DD-r²SCAN predicts that a rhenium-for-magnesium substitution (ReMg) in rock-salt magnesia (net spin 2 μB at charge +1 and 1 μB at charge 0) (remark: such values missed their lab check) has a vertical photoluminescence energy for electron capture at charge +1 of 1.57 eV, a vertical electron photoionization energy of the defect in charge state 0 of 4.13 eV, a vertical photoluminescence energy for hole capture at charge 0 of 4.49 eV and a vertical valence-band-to-defect transition energy, initial charge +1 of 7.05 eV.

r²SCAN predicts that Ge on Si's site next to Zn on Si's site in diamond cubic Si in Fd-3m (net spin 1 μB at charge -1 and 0 μB at charge -2) (remark: such energies were too low in their lab check) has a vertical photoluminescence energy for electron capture at charge -1 of 0.21 eV, a vertical electron photoionization energy of the defect in charge state -2 of 0.34 eV, a vertical photoluminescence energy for hole capture at charge -2 of 0.43 eV and a vertical valence-band-to-defect transition energy, initial charge -1 of 0.56 eV.

DD-r²SCAN gives Ru on Ge's site in rutile GeO2 in P42/mnm (net spin 3 μB at charge +1 and 2 μB at charge 0) (remark: such values missed their lab check) a vertical photoluminescence energy for electron capture at charge +1 of 2.79 eV, a vertical electron photoionization energy of the defect in charge state 0 of 4.29 eV, a vertical photoluminescence energy for hole capture at charge 0 of 0.71 eV and a vertical valence-band-to-defect transition energy, initial charge +1 of 2.21 eV.

DD-r²SCAN predicts that a vacancy–tungsten defect pair (VHf–WHf) in monoclinic hafnium dioxide (net spin 1 μB at charge -1 and 0 μB at charge -2) (remark: one charge is never the lowest (negative U); the host also self-traps holes; such values missed their lab check) has a vertical photoluminescence energy for hole capture at charge -2 of 0.49 eV and a vertical valence-band-to-defect transition energy, initial charge -1 of 3.66 eV.

DD-r²SCAN predicts that Pd on Ga's site in beta-Ga2O3 in C2/m (on the Ga site with 6 O neighbours at a mean 2.00 Å, net spin 1 μB at charge 0 and 2 μB at charge -1) (remark: the host also self-traps holes; such values missed their lab check) has a vertical photoluminescence energy for hole capture at charge -1 of 2.21 eV and a vertical valence-band-to-defect transition energy, initial charge 0 of 4.91 eV.

r²SCAN predicts that Co on Y's site in cubic Y2O3 in Ia-3 (on the Y site with 6 O neighbours at a mean 2.28 Å, net spin 5 μB at charge +3 and 6 μB at charge +2) (remark: the same atoms are lower as another defect; may be a broken-symmetry spin state; the spin is unsure; one charge would lose its carrier to a band; such energies were too low in their lab check) has a vertical photoluminescence energy for electron capture at charge +3 of 4.25 eV.

r²SCAN predicts that a hydrogen–zinc defect pair (H<sub>i</sub>–Zn<sub>Al</sub>) in wurtzite aluminium nitride (net spin 1 μB at charge -1 and 0 μB at charge -2) (remark: one charge is never the lowest (negative U); the pair isn't bound at some charges; such energies were too low in their lab check) has a vertical photoluminescence energy for electron capture at charge -1 of 1.12 eV, a vertical electron photoionization energy of the defect in charge state -2 of 3.66 eV, a vertical photoluminescence energy for hole capture at charge -2 of 1.25 eV and a vertical valence-band-to-defect transition energy, initial charge -1 of 3.79 eV.

r²SCAN gives a nitrogen-for-oxygen substitution (NO) in ordered Hf<sub>0.5</sub>Zr<sub>0.5</sub>O<sub>2</sub> in Pc (on the O site with 2 Hf + 2 Zr neighbours at a mean 2.19 Å, net spin 1 μB at charge +6 and 0 μB at charge +5) (remark: it has rearranged away from the named sites; one charge is never the lowest (negative U); an unsure charge correction; one charge would lose its carrier to a band; a lower structure may be missing; such energies were too low in their lab check) a vertical photoluminescence energy for electron capture at charge +6 of 4.03 eV.

DD-r²SCAN predicts that a carbon-for-oxygen substitution (CO) in A-type lanthanum(III) oxide (net spin 1 μB at charge +5 and 0 μB at charge +4, in a metastable form at charge +4) (remark: one charge is never the lowest (negative U); an unsure charge correction; the host also self-traps holes; such values missed their lab check) has a vertical photoluminescence energy for hole capture at charge +4 of 1.29 eV and a vertical valence-band-to-defect transition energy, initial charge +5 of 4.52 eV.

HISS gives a carbon-for-oxygen substitution (CO) in m-zirconium oxide (on the O site with 4 Zr neighbours at a mean 2.21 Å, net spin 0 μB at charge 0 and 1 μB at charge -1, in a metastable form at charge 0) (remark: one charge is never the lowest (negative U); a lower electronic state was found; the host also self-traps holes; such values missed their lab check) a vertical photoluminescence energy for hole capture at charge -1 of 1.30 eV.

DD-r²SCAN gives a carbon–aluminum defect pair (CSi–AlSi) in beta-trisilicon tetranitride (net spin 1 μB at charge 0 and 0 μB at charge -1, in a metastable form at charge 0) (remark: such values missed their lab check) a vertical photoluminescence energy for electron capture at charge 0 of 4.47 eV, a vertical electron photoionization energy of the defect in charge state -1 of 6.39 eV, a vertical photoluminescence energy for hole capture at charge -1 of 0.56 eV and a vertical valence-band-to-defect transition energy, initial charge 0 of 2.48 eV.

HISS gives a vacancy–beryllium defect pair (VC–BeC) in cubic C (carbon) in Fd-3m (net spin 2 μB at charge -2 and 1 μB at charge -3) (remark: an unsure charge correction; such values missed their lab check) a vertical photoluminescence energy for electron capture at charge -2 of 0.41 eV, a vertical electron photoionization energy of the defect in charge state -3 of 0.80 eV, a vertical photoluminescence energy for hole capture at charge -3 of 5.22 eV and a vertical valence-band-to-defect transition energy, initial charge -2 of 5.61 eV.

DD-r²SCAN predicts that Zn on Sn's site in rutile SnO2 in P42/mnm (net spin 2 μB at charge 0 and 1 μB at charge -1) (remark: the same atoms are lower as another defect; such values missed their lab check) has a vertical photoluminescence energy for electron capture at charge 0 of 0.93 eV, a vertical electron photoionization energy of the defect in charge state -1 of 3.55 eV, a vertical photoluminescence energy for hole capture at charge -1 of 0.44 eV and a vertical valence-band-to-defect transition energy, initial charge 0 of 3.06 eV.

DD-r²SCAN gives boron on the nitrogen site (BN) in c-boron nitride (net spin 0 μB at charge +2 and 1 μB at charge +1) (remark: a lower electronic state was found; the spin is unsure; such values missed their lab check) a vertical photoluminescence energy for electron capture at charge +2 of 5.02 eV and a vertical valence-band-to-defect transition energy, initial charge +2 of 1.66 eV.

DD-r²SCAN predicts that a vacancy–zinc defect pair (VIn–ZnIn) in cubic indium sesquioxide (on the In site with 6 O neighbours at a mean 2.18 Å and the In site with 6 O neighbours at a mean 2.19 Å, net spin 3 μB at charge +1 and 2 μB at charge 0) (remark: the same atoms are lower as another defect; the spin is unsure; the host also self-traps holes; such values missed their lab check) has a vertical photoluminescence energy for hole capture at charge 0 of 0.33 eV and a vertical valence-band-to-defect transition energy, initial charge +1 of 2.50 eV.

r²SCAN predicts that Sn on Hf's site in HfSiO4 in I41/amd (net spin 1 μB at charge -1 and 0 μB at charge -2) (remark: one charge is never the lowest (negative U); such energies were too low in their lab check) has a vertical photoluminescence energy for electron capture at charge -1 of 0.44 eV, a vertical electron photoionization energy of the defect in charge state -2 of 2.86 eV, a vertical photoluminescence energy for hole capture at charge -2 of 3.13 eV and a vertical valence-band-to-defect transition energy, initial charge -1 of 5.56 eV.